First-principles data

PBEsol run on TaSn₂Se₆, isolated sheet finished: unit cell dimension a = 3.667 Å, unit-cell parameter b = 10.24 Å, mean nearest-neighbour distance = 2.625 Å, vertical distance between the top and bottom atoms = 3.255 Å, mean separation ⟨d⟩ between tantalum and its 6 closest neighbors = 2.591 Å
PBEsol run on CaZn2AsSb (P3m1) finished: unit cell dimension a = 4.270 Å, length of lattice vector c = 7.150 Å
PBEsol run on Pt₅Cu₃Al₂ (#12) finished: unit cell dimension a = 4.820 Å, unit-cell parameter b = 13.88 Å, length of lattice vector c = 4.440 Å
PBEsol run on ordered Ge₀.₇₅Si₀.₂₅ (#25), Sb-on-Ge substitution (SbGe) (site 3 of 3), -3% equibiaxial strain in (100) ∥ cubic {110}, replacing 1 in every 48 finished: unit cell dimension a = 3.858 Å, unit-cell parameter b = 4.061 Å, length of lattice vector c = 5.441 Å, mean distance between the dopant and its 4 nearest neighbours = 2.576 Å, per-atom volume change ΔV/V0 = 0.632 %
PBEsol run on In₂NAs (#156), O-on-N substitution (ON), sublattice concentration 1/9 finished: unit cell dimension a = 3.890 Å, length of lattice vector c = 6.536 Å, mean distance between the dopant and its 4 nearest neighbours = 2.352 Å, per-atom volume change ΔV/V0 = 0.901 %
PBEsol run on Si₂CO₆ (#5) finished: unit cell dimension a = 7.562 Å, unit-cell parameter b = 4.834 Å, length of lattice vector c = 5.084 Å, ∠(a, c) of the conventional cell = 91.12 degrees
PBE run on ordered Ga₀.₅Al₀.₅As (#31), Zn-on-Ga substitution (ZnGa), sublattice concentration 1/8 finished: unit cell dimension a = 4.063 Å, unit-cell parameter b = 8.125 Å, length of lattice vector c = 5.750 Å, mean distance between the dopant and its 4 nearest neighbours = 2.469 Å, per-atom volume change ΔV/V0 = -0.259 %
PBE run on Bi₂Sb₂Se₃Te₃ (#8) finished: unit cell dimension a = 21.33 Å, unit-cell parameter b = 4.254 Å, length of lattice vector c = 7.352 Å, theoretical density = 6.410 g/cc, mean nearest-neighbour distance = 2.908 Å, ∠(a, c) of the conventional cell = 95.68 degrees